Simulation summary

Si<sub>2</sub>Cl<sub>6</sub>/α-cristobalite SiO<sub>2</sub>(101) with 4.9 Si–CH<sub>3</sub> nm⁻², molecularly adsorbed at 0.61 per nm² / r2SCAN+rVV10 (remark: not checked against measurements) / E<sub>slab</sub>+ads − E<sub>slab</sub> − E<sub>ads</sub>,free: -0.39 eV